formula; symmetry; system; functional; remark; ΔH_f [eV atom⁻¹]
Ni₂Mo₂Si₃Ge; No. 99; -; r2SCAN+rVV10; -; -0.10
Sr₃PbH₂; No. 63; -; DFT-PBEsol; -; -0.59
GeSi2; P3m1; -; PET-MAD-S 1.6 (machine-learned potential); -; 0.00
CdGePSb; No. 1; P1 ordering, 58% unlike pairs; DFT-PBEsol; -; 0.03
Sc₃FeIn; No. 221; -; DFT-HSE06; doubtful: it includes the strain energy of another functional's geometry; 0.14
MgZnO₂; No. 166; -; SevenNet-0 (machine-learned potential); -; -2.04
NiPd3Au3Al; C2/c; -; SevenNet-0 (machine-learned potential); -; -0.31
In₃Al₄As₆Sb; No. 44; -; DFT-PBEsol; -; -0.27
Hf₃Au; No. 123; -; PET-OMAD-S (machine-learned potential); -; -0.29
ScHfBi; No. 129; -; WC; -; -0.44
PdNiInSn; No. 99; -; RPA@r2SCAN; -; -0.25
PdNiSn; No. 129; -; DFT (LDA); -; -0.36